According to r2SCAN, orthorhombic MoGaAl4 (Cmc21) has an unscreened Drude plasma energy of 3.67 eV, a minimum Drude plasma frequency over polarization directions of 3.34 eV, a lowest bulk plasmon energy of 17.19 eV, a fraction of incident sunlight absorbed by an opaque specimen of 42 %, a fraction of daylight transmitted by a 10-nm-thick film of 16 % and a hyperbolic bandwidth of 0.00 eV.
At the r2SCAN+rVV10 level, Mg6IrBi2 (Immm) shows an unscreened Drude plasma energy of 3.13 eV, a minimum Drude plasma frequency over polarization directions of 2.79 eV, a lowest bulk plasmon energy of 12.57 eV, a fraction of incident sunlight absorbed by an opaque specimen of 54 %, a fraction of daylight transmitted by a 10-nm-thick film of 35 % and a hyperbolic bandwidth of 0.00 eV.
According to r2SCAN, tetragonal SrCaRu2Ge2 (P4mm) has an unscreened Drude plasma energy of 1.77 eV, a minimum Drude plasma frequency over polarization directions of 0.88 eV, a lowest bulk plasmon energy of 13.98 eV, a fraction of incident sunlight absorbed by an opaque specimen of 52 %, a fraction of daylight transmitted by a 10-nm-thick film of 34 % and a hyperbolic bandwidth of 0.00 eV.
According to r2SCAN, monoclinic La3IrC4 (C2/m) has an unscreened Drude plasma energy of 2.12 eV, a minimum Drude plasma frequency over polarization directions of 1.74 eV, a lowest bulk plasmon energy of 11.00 eV, a Q_LSP (−ε′/ε″) at 633 nm of 0.17, a fraction of incident sunlight absorbed by an opaque specimen of 50 % and a fraction of daylight transmitted by a 10-nm-thick film of 46 %.
According to r2SCAN, BaZn2Al2 (I4/mmm) has an unscreened Drude plasma energy of 5.42 eV, a lowest bulk plasmon energy of 11.23 eV, a Q_LSP (−ε′/ε″) at 633 nm of 0.12, a fraction of incident sunlight absorbed by an opaque specimen of 39 %, a fraction of daylight transmitted by a 10-nm-thick film of 25 % and a hyperbolic bandwidth of 0.00 eV.
At the r2SCAN level, tetragonal VFeRh2 (I4/mmm) shows an unscreened Drude plasma energy of 4.90 eV, a minimum Drude plasma frequency over polarization directions of 4.82 eV, a lowest bulk plasmon energy of 10.54 eV, a Q_LSP (−ε′/ε″) at 633 nm of 0.02, a fraction of incident sunlight absorbed by an opaque specimen of 34 % and a fraction of daylight transmitted by a 10-nm-thick film of 10 %.
At the r2SCAN level, LaYPt4 (F-43m) shows an unscreened Drude plasma energy of 3.01 eV, a lowest bulk plasmon energy of 12.11 eV, a fraction of incident sunlight absorbed by an opaque specimen of 40 %, a fraction of daylight transmitted by a 10-nm-thick film of 17 % and a mean imaginary dielectric constant ε₂ due to interband transitions at wavelengths of 800 to 2500 nm of 47.
According to r2SCAN, tetragonal CaLa2Pt4Ga3 (P-4m2) has an unscreened Drude plasma energy of 3.84 eV, a minimum Drude plasma frequency over polarization directions of 2.92 eV, a lowest bulk plasmon energy of 12.54 eV, a Q_LSP (−ε′/ε″) at 633 nm of 0.03, a fraction of incident sunlight absorbed by an opaque specimen of 44 % and a fraction of daylight transmitted by a 10-nm-thick film of 35 %.